Calculated properties

Compound & Symmetry & Case & Method & Remark & Result & observed \\
\hline
ZnIn2GeN4 & Pmn21, no. 31 & (210) face & r²SCAN+rVV10 & - & surface formation energy 1.74 J/m2 & - \\
Bi3TaO7 & Cmcm, no. 63 & (101) face & r2SCAN meta-GGA & perhaps lowered by a distortion & surface formation energy 0.54 J/m2 & - \\
Na5As3 & P4/mmm & - & r2SCAN meta-GGA & - & E_form -0.35 eV/atom & - \\
RbErMgCl6 & P312, no. 149 & - & HSE06, on the structure from r²SCAN+rVV10 & - & optical dielectric constant ε_∞ calculated with HSE06 2.47 & - \\
patronite VS4 & C2/c & (010) surface & r²SCAN+rVV10 & - & surface formation energy 0.16 J/m2 & - \\
CuZnSe2 & R3m, no. 160 & - & r2SCAN meta-GGA & - & energy width ΔE of the transparent range above the lowest plasmon resonance 0.59 eV; width of the energy window where the principal components of Re ε differ in sign 0.03 eV; chroma 17; L* value 32; a* value 3; color coordinate b* -17 & - \\
In2P3N7 & P-421m & - & r2SCAN meta-GGA & - & shear modulus 86 GPa; E 226 GPa & - \\
HfTa3Ir4Sn4 & P-43m & (110) surface & r2SCAN meta-GGA & - & surface formation energy 2.08 J/m2 & - \\
ZrNb3O8 & P-4m2, no. 115 & - & r2SCAN meta-GGA & - & E_form -2.96 eV/atom & - \\
CuGe3N4 & Aea2, no. 41 & - & HSE06 hybrid DFT & - & calculated smallest direct gap 1.84 eV & - \\
Zr2CN & P63/mmc & - & r2SCAN meta-GGA & - & magnetization M 0.00 Bohr magnetons per atom & - \\
AgNiCoO4 & Pnma, no. 62 & - & HSE06 hybrid DFT & without scattering by spins & κ_lat (a axis, 300 K, HSE06 BTE) 2.16 W m-1 K-1; lattice thermal conductivity along the b axis at 300 K from the Boltzmann transport equation with HSE06 25.11 W m-1 K-1; HSE06 lattice thermal conductivity κ_lat in the c direction at 300 K from the phonon Boltzmann equation 0.65 W m-1 K-1; isotopically pure mean κ_L at 300 K (HSE06, BTE) 9.54 W m-1 K-1; lattice contribution to the thermal conductivity at 300 K, maximum over all directions (Boltzmann transport, HSE06) 25.11 W m-1 K-1 & - \\
GaAlN2 & R3m, no. 160 & - & HSE06 hybrid DFT & - & calculated E_gap 4.01 eV & - \\
RbCrVO3F3 & P21/m, no. 11 & - & HSE06 hybrid DFT & - & calculated E_gap 3.19 eV & - \\
GeS2 & C2/c & - & optB86b-vdW & - & ρ_calc 3.07 g/cm3; energy relative to competing phases 18 meV atom⁻¹ & GeS2 (orthorhombic, Fdd2): density 3.01 g/cm³ (298 K) \\
Na3SbTe3 & P213 & - & r2SCAN meta-GGA & - & clamped-ion permittivity ε_∞ computed with the r2SCAN functional 7.17 & - \\
GdRuZnB6 & Pbam, no. 55 & - & HSE06 hybrid DFT & - & calculated smallest direct gap 0.95 eV & - \\
A15 Ta3Ge & Pm-3n, no. 223 & (321) face & r2SCAN meta-GGA & - & surface formation energy 2.17 J/m2 & - \\
Mg2GaNbO6 & R3, no. 146 & - & r2SCAN meta-GGA & - & K_0 169 GPa & - \\
Li16Hf8WMo7O48 & P1 & - & r²SCAN+U & - & K_0 81 GPa & - \\
NaZnBr3 & R-3, no. 148 & - & r2SCAN meta-GGA & - & K_0 28 GPa & - \\
In3Sn2Mo2S4 & R-3m & - & r²SCAN+rVV10 & - & K_0 54 GPa & - \\
YS2 (yttrium disulfide) & P4/nmm, no. 129 & - & vdW-DF3-opt2 & - & ρ_calc 4.37 g/cm3; energy relative to competing phases 39 meV atom⁻¹; D(E_F) 0.16 per eV per atom & YS2 (phase not stated): density 4.35 g/cm³ (x-ray) \\
ZrNbCu & P4/nmm, no. 129 & - & r2SCAN meta-GGA & - & E_form -0.07 eV/atom & - \\
Ga3AlSb4 & I-42m & - & r²SCAN+rVV10 with independent particles and G0W0's gap, at long wavelengths & - & IPA birefringence Δn(0) in the static limit 0.001; independent-particle refractive index in the long-wavelength limit 3.52 & - \\
Na2As & I4/mcm, no. 140 & - & r²SCAN, from the optical spectrum & - & Drude plasma frequency 4.12 eV & - \\
Ba6PtGeP & C2, no. 5 & - & r2SCAN meta-GGA & - & average volume per atom 50.1 A^3/atom & - \\
Al2S3 (aluminium sulphide) & I41/amd, no. 141 & - & r2SCAN meta-GGA & - & K_0 79 GPa & - \\
SrCu2O4 & I41/a & temperature: 300 & Boltzmann equation in PET-MAD, on a structure that the potential relaxed and DFT didn't & - & mean LTC at 300 K (phonon Boltzmann equation, machine-learned force field) 12.40 W m-1 K-1; phonon thermal conductivity in the direction of highest conductivity at 300 K from Boltzmann transport calculations with an ML potential 12.44 W m-1 K-1; smallest eigenvalue of κ_lat (ML potential, phonon BTE, T = 300 K) 12.32 W m-1 K-1; ratio of largest to smallest principal lattice thermal conductivity at 300 K from the phonon Boltzmann equation with a machine-learnt potential 1.01; mean phonon thermal conductivity κ_ph at 300 K for isotopically pure material (Boltzmann transport, machine-learned force field) 12.48 W m-1 K-1; mean ratio of phonon linewidth to phonon frequency at 300 K from the Boltzmann equation with MLIP force constants 1.39 % & - \\
Ba3LaAlGeO8 & P21/m, no. 11 & - & HSE06 hybrid DFT & - & calculated smallest direct gap 5.56 eV; calculated band gap with SOC 5.56 eV & - \\
Pd3S2 & R32, no. 155 & - & r2SCAN meta-GGA & - & E_form -0.28 eV/atom & - \\
Pb2WO5 & C2/m, no. 12 & temperature: 300 & Boltzmann equation in r²SCAN+U & - & average phonon linewidth-to-frequency ratio at 300 K from the Boltzmann transport equation with r2SCAN+U 25.04 % & - \\